DFT results

triclinic Cs4Hf3O7(O2) (P-1) was studied in r2SCAN meta-GGA, where its net magnetization equals 0.00 μB per atom.
Within HSE06 hybrid DFT, tetragonal CaCu2GeTe4 (I-42m) is found to have a computed VBM–CBM gap of 1.42 eV.
monoclinic lithium niobium molybdenum sulfide (LiNbMoS4) (P2/m) (temperature: 300, mass of: Li, mass: 1.0) was studied in Boltzmann equation in r²SCAN+rVV10, with Li's mass set to 1, where its Tr(κ_ph)/3 at room temperature from the phonon Boltzmann equation at the r2SCAN level, with one atomic species assigned a different mass equals 32.86 W m⁻¹ K⁻¹, its maximum directional κ_L at room temperature from the r2SCAN phonon Boltzmann transport equation with one element's mass modified equals 49.45 W m⁻¹ K⁻¹, its lowest directional κ_L at room temperature (r2SCAN, phonon BTE, mass of one element altered) equals 3.19 W m⁻¹ K⁻¹, its ratio of maximum to minimum directional lattice thermal conductivity at room temperature from the Boltzmann transport equation with r2SCAN and an altered atomic mass for one element equals 15.52, its orientationally averaged lattice thermal conductivity κ_l at room temperature with monoisotopic elements and mass substitution on one species (Peierls–Boltzmann equation, r2SCAN) equals 35.14 W m⁻¹ K⁻¹ and its mean relative phonon linewidth at room temperature (BTE, r2SCAN, one element's mass changed) equals 0.75 %.
α-sodium vanadium trioxide was studied in r2SCAN meta-GGA, where its bulk modulus equals 37 GPa.
BSCl (P63mc) (temperature: 300, grain: 20) was studied in Boltzmann equation in PET-MAD, on a structure that the potential relaxed and DFT didn't, where its coherence fraction κ_C/κ_L at room temperature (MLIP, BTE) equals 0.16 %, its relative weight of the four-phonon channel in the scattering of phonons that carry heat, from MLIP-based Boltzmann transport at room temperature equals 4.6 %, its MFP below which phonons contribute 50% of κ_lat at room temperature (ML potential, BTE) equals 40.7 nm, its MLIP lattice thermal conductivity in the a direction at room temperature from the phonon BTE equals 48.17 W m⁻¹ K⁻¹, its κ_lat along the b axis at room temperature from the phonon Boltzmann equation with a machine-learned potential equals 48.17 W m⁻¹ K⁻¹ and its κ_ph ∥ c (300 K, BTE, ML potential) equals 1.27 W m⁻¹ K⁻¹.
Within r2SCAN meta-GGA, tetragonal hafnium manganese cobalt boride (Hf2MnCo5B2) (P4/mbm) is found to have a heat of formation of -0.49 eV per atom.
tetragonal hafnium zirconium technetium oxide (Hf2ZrTcO) (P4/mmm) was studied in DFT (PBEsol), where its heat of formation equals -1.34 eV per atom.
Within r²SCAN+D4, orthorhombic GeO(SeO3) (Pnma) is found to have a crystal density of 4.88 g/cm3 and an E_compound − E_competing phases of 86 meV per atom.
Within harmonic phonons (r²SCAN, with PBEsol+U's Born charges), Li5Ni4GaTi2O12 (C2) is found to have a zero-point energy (r2SCAN) of 66.8 meV per atom, a highest r2SCAN phonon frequency of 702 cm-1, a lowest wavenumber of the cell-doubling phonons calculated with r2SCAN (negative if imaginary) of 64 cm-1, an upper edge divided by lower edge of the lowest-frequency gap in the r2SCAN phonon spectrum (set to 1 without a gap) of 1 and a harmonic vibrational heat capacity per unit volume at 298 K calculated with r2SCAN of 3.63 MJ/(m³·K).
cubic ordered Ga0.25Al0.75As (P-43m) was studied in AMSET without the carriers' screening of phonons (r²SCAN's bands fitted to HSE06's, with spin-orbit coupling), where its μ_p at 900 K from AMSET equals 34 cm2/V·s, its peak thermoelectric power factor (PF) for holes calculated with AMSET at 900 K equals 49.7 μW/(cm K²), its thermoelectric power from AMSET for 10¹⁹ holes/cm³ at 900 K equals 475 μV/K, its ZT_max (p-type, T = 900 K, κ_ph assumed) equals 1.57, its hole mobility μ_h at 900 K along the second-highest-mobility axis (AMSET) equals 34 cm2/V·s and its 1/τ_POP (holes, pure crystal, 900 K) equals 74.1 per ps.
NiPtO3 (C2/m) was studied in r²SCAN+U, where its mean free path at which the normalized cumulative κ_ph reaches 0.5 at room temperature in r²SCAN+U BTE calculations equals 87.8 nm and its four-phonon contribution to the total scattering rate of heat-carrying phonons at room temperature (BTE, r2SCAN+U) equals 15.5 %.
GdMnCoCu3 (Amm2) was studied in r2SCAN meta-GGA, where its largest site-resolved magnetic moment equals 7.24 μ_B, its saturation magnetic polarisation J_s equals 0.37 T, its abs(P(E_F)) equals 43 % and its ferromagnetic stabilization energy relative to the lowest competing magnetic order equals -84 meV per magnetic atom.
tetragonal silver magnesium aluminum selenide (AgMg2AlSe4) (I-42m) was studied in Boltzmann equation in r²SCAN+rVV10, where its wave-like tunneling fraction of the lattice thermal conductivity at room temperature from r2SCAN with van der Waals corrections equals 4.00 %, its max-to-min anisotropy ratio of the phonon thermal conductivity at room temperature from r²SCAN BTE calculations equals 1.06, its 300 K lattice thermal conductivity (LTC) in the lowest-κ direction from r2SCAN Boltzmann transport calculations equals 2.50 W m⁻¹ K⁻¹, its mode-averaged phonon linewidth normalized by frequency at room temperature in r2SCAN with van der Waals corrections equals 2.0 % and its r2SCAN BTE lattice thermal conductivity at room temperature, averaged over x, y and z equals 2.60 W m⁻¹ K⁻¹.
cubic Ta4CN3 (Pm-3m) was studied in r²SCAN, from the Fermi surface, where its average Drude plasma frequency equals 9.66 eV.
a monoclinic ordered Sr0.5Ca0.5O2(10-1) slab (C2) was studied in r2SCAN meta-GGA, where its γ_surf equals 0.51 J m-2.
SrNb2O6 (P21/c) was studied in r²SCANh, where its heat of formation equals -3.14 eV per atom.